DFT results

[r2SCAN+rVV10] OH-terminated anatase TiO2(001) with 4.7 terminal OH groups per nm², reaction OH* + H2S → SH* + H2O (surface group's replacement), 1.28 nm² cell: transition-state interatomic distance of the H–O bond made in the reaction = 1.37 angstrom, transition-state interatomic distance of the Ti–S bond made in the reaction = 2.57 angstrom, R(S-H) in the transition-state geometry, bond broken = 1.52 angstrom, R(Ti-O) in the transition-state geometry, bond broken = 2.36 angstrom, lower bound on the imaginary mode frequency at the first-order saddle point = 612 cm⁻¹